When Bi substituting for Cd (4-fold site) in NaCd4As3 (R-3m) (1 in 16) is calculated with HSE06 hybrid DFT, the ΔE_sub is 1.53 eV.
When the N(O) defect (next to 1 Hf and 2 V) in ordered V2Hf0.5Ti0.5O5 (Amm2, no. 38) (1/30 substitution) is calculated with HSE06 hybrid DFT, the ΔE_sub is 3.68 eV.
We ran r2SCAN+D4 on the Ga(Cd) defect in Cd2H2O6S (C2/c, no. 15) (1/8 substitution) and found that its ΔE_sub is 1.07 eV.
When the Li(Ta) defect in MAX-phase CGaTa2 (1/16 substitution) is calculated with DFT (PBEsol), the ΔE_sub is 1.35 eV.
We ran rVV10 on the Ga(Zn) defect (site 3 of 4) in MgO3Zn2 (Amm2, no. 38) (1/8 substitution) and found that its ΔE_sub is 0.22 eV.
We ran DFT (PBEsol) on the Cd(Pd) defect (7-fold site) in Pd8PtSr3 (C2/m, no. 12) (1/24 substitution) and found that its ΔE_sub is -0.23 eV.
When the Mo(Ti) defect (5-fold site) in N3Ti4 (Cmmm, no. 65) (1/16 substitution) is calculated with PET-OMAD-S (machine-learned potential), the ΔE_sub is 2.58 eV.
When the Hg(In) defect (site 1 of 4) in Al3AsIn4P6 (R3m, no. 160) (1/12 substitution) is calculated with DFT-LDA (remark: doubtful: it includes the strain energy of another functional's geometry), the ΔE_sub is 1.12 eV.
We ran PET-MAD-S 1.6 (machine-learned potential) on the Na(La) defect in BiLa2O2 (I4/mmm, no. 139) (1/10 substitution) and found that its ΔE_sub is 3.51 eV.
We ran DFT-LDA on the Se(Te) defect in BiBrCa4Te2 (I4/mmm, no. 139) (1/10 substitution) and found that its ΔE_sub is -0.59 eV.
We ran DFT (PBEsol) on In substituting for Ga in L12 Fe3Ga (Pm-3m) (1 in 8) and found that its ΔE_sub is 1.37 eV.
We ran PET-OMAD-S (machine-learned potential) on the P(C) defect in CGe3Si (C2/m, no. 12) (1/6 substitution) and found that its ΔE_sub is -1.62 eV.
We ran r2SCAN+SOC on the In(Al) defect (site 2 of 3) in Al5TaTi4 (P4/mmm, no. 123) (1/20 substitution) (remark: doubtful: it includes the strain energy of another functional's geometry) and found that its ΔE_sub is 0.73 eV.
When the I(S) defect in In3SSe2 (C2/m, no. 12) (1/6 substitution) is calculated with DFT-LDA (remark: doubtful: it includes the strain energy of another functional's geometry), the ΔE_sub is 0.38 eV.
When the Sn(Sb) defect (site 2 of 3) in Ba2Cu3PdSb4 (C222, no. 21) (1/12 substitution) is calculated with r2SCAN meta-GGA (remark: doubtful), the ΔE_sub is 0.24 eV.
When the Ir(Ge) defect in α-quartz GeO2 (P3_121, no. 152) (1/9 substitution) is calculated with r2SCAN meta-GGA, the ΔE_sub is 6.02 eV.
When the S(Te) defect (3-fold site) in hexagonal Sb2Te (1/12 substitution) is calculated with PET-MAD-S 1.6 (machine-learned potential) (remark: doubtful: it includes the strain energy of another functional's geometry), the ΔE_sub is 0.03 eV.
When the Cu(Ni) defect in IrNi2 (I4/mmm, no. 139) (1/18 substitution) is calculated with PET-OMat-S (machine-learned potential), the ΔE_sub is 0.20 eV.
When Sr substituting for Ba in BaUO4 (Pbcm) (1 in 4) is calculated with SCAN (remark: doubtful: it includes the strain energy of another functional's geometry), the ΔE_sub is 0.14 eV.
We ran MACE-MPA-0 (machine-learned potential) on As substituting for Si in La2PdSi3 (P6/mmm) (1 in 12) and found that its ΔE_sub is -0.33 eV.
We ran r2SCAN+SOC on the Cu(Au) defect (6-fold site) in Au3Ni3Te8 (R-3m, no. 166) (1/6 substitution) (remark: doubtful: it includes the strain energy of another functional's geometry) and found that its ΔE_sub is -0.09 eV.
When the Ni(Al) defect in AgAlS4Si (I-4, no. 82) (1/5 substitution) is calculated with r2SCAN meta-GGA, the ΔE_sub is 3.06 eV.
We ran HSE06 hybrid DFT on N substituting for O (site 3 of 5) in MgCrO4 (C2/m) (1 in 32) and found that its ΔE_sub is 4.80 eV.
When Zn substituting for Al in Al2C (P63/mmc) (1 in 36) is calculated with DFT (PBEsol), the ΔE_sub is 1.20 eV.
When the Ni(Au) defect in Au2BaMg2 (I4/mmm, no. 139) (1/10 substitution) is calculated with PET-OMat-S (machine-learned potential), the ΔE_sub is 1.60 eV.
We ran optB88-vdW on P substituting for N (next to 2 Hf, 3 Sc and 1 Zr) in Sc4Hf3ZrN8 (R-3m) (1 in 16) (remark: doubtful: it includes the strain energy of another functional's geometry) and found that its ΔE_sub is 4.08 eV.
We ran HSE06 hybrid DFT on Ge substituting for In in Y6In2N (Fm-3m) (1 in 8) (remark: doubtful) and found that its ΔE_sub is 0.25 eV.
When the Zn(Mg) defect (4-fold site) in Mg9Si5 (P6_3/m, no. 176) (1/18 substitution) is calculated with BEEF-vdW, the ΔE_sub is 0.27 eV.
When Cd substituting for Ga (site 2 of 3) in In5Ga3P5Sb3 (P1) (1 in 6) is calculated with OFR2 (remark: doubtful: it includes the strain energy of another functional's geometry), the ΔE_sub is 0.93 eV.
We ran PET-OMat-S+D3(BJ) (machine-learned potential) on the S(Se) defect (site 2 of 2) in Ca2MgSe3 (Immm, no. 71) (1/15 substitution) and found that its ΔE_sub is -0.44 eV.
When Ge substituting for Si in Cu2FeSiS4 (Pmn21) (1 in 4) is calculated with PET-OMat-S (machine-learned potential), the ΔE_sub is 0.73 eV.
We ran rev-vdW-DF2 on the W(Mo) defect (11-fold site) in Al8Mo3 (C2/m, no. 12) (1/9 substitution) (remark: doubtful: it includes the strain energy of another functional's geometry) and found that its ΔE_sub is 0.57 eV.